DFT results

1. BaMn$_2$P$_2$ (I4/mmm, No. 139), double counting: following, kelvin: 600: PBEsol+DMFT at 600 K, paramagnetic gap in the paramagnetic DMFT spectral function 0.0 eV, largest PM-state long-lived site magnetic moment along one axis calculated with DMFT 4.4 μB, largest single-axis instantaneous local moment from dynamical mean-field theory 4.43 μB